Calculated properties

gaseous In(O2CH), name: (formato)indium by ωB97X-D3(BJ) → q_Hirshfeld(In) 0.43 e, Hirshfeld charge on the formato ligand -0.43 e
gaseous InHBr⁺, singlet, cation of: bromohydridoindium by ωB97X-D3(BJ) → q_Hirshfeld(In) 0.96 e, q_Hirshfeld(H) 0.01 e, q_Hirshfeld(Br) 0.03 e
gaseous InCl3(AsH3), name: (arsine)trichloroindium by ωB97X-D3(BJ) → q_Hirshfeld(In) 0.49 e, Hirshfeld net atomic charge on each chlorine -0.28 e, Hirshfeld charge on the arsine ligand 0.34 e
gaseous InF3(OMe2), name: (dimethyl ether)trifluoroindium by ωB97X-D3(BJ) → q_Hirshfeld(In) 0.80 e, Hirshfeld net atomic charge on each fluorine -0.36 e, Hirshfeld charge on the dimethyl ether ligand 0.29 e
gaseous InH2(PH3), name: dihydrido(phosphine)indium by ωB97X-D3(BJ) → q_Hirshfeld(In) 0.11 e, q_Hirshfeld of each terminal H on the central In -0.16 e, q_Hirshfeld(PH3) 0.21 e, Hirshfeld spin density on In 0.75, Hirshfeld spin population on each terminal H atom bonded to the central In 0.08, Hirshfeld spin population on the PH₃ ligand 0.10
gaseous InMe2(OSiMe3)⁻, doublet, anion of: dimethyl(trimethylsiloxo)indium by ωB97X-D3(BJ) → q_Hirshfeld(In) 0.22 e, least positive q_Hirshfeld on one Me ligand -0.33 e, maximum Hirshfeld charge on a single methyl ligand -0.32 e, Hirshfeld charge on the trimethylsiloxo ligand -0.57 e, Hirshfeld spin density on In 0.71, Hirshfeld spin population on each methyl ligand 0.11
gaseous InF2Cl⁻, doublet, anion of: chlorodifluoroindium by ωB97X-D3(BJ) → q_Hirshfeld(In) 0.32 e, Hirshfeld net atomic charge on each fluorine -0.45 e, q_Hirshfeld(Cl) -0.43 e, Hirshfeld spin density on In 0.74, Hirshfeld spin on each F 0.07, Hirshfeld spin density on Cl 0.11
gaseous InH2(NMe3), name: dihydrido(trimethylamine)indium by ωB97X-D3(BJ) → q_Hirshfeld(In) 0.12 e, q_Hirshfeld of each terminal H on the central In -0.18 e, Hirshfeld charge on the trimethylamine ligand 0.23 e, Hirshfeld spin density on In 0.76, Hirshfeld spin population on each terminal H atom bonded to the central In 0.09, Hirshfeld spin population on the trimethylamine ligand 0.07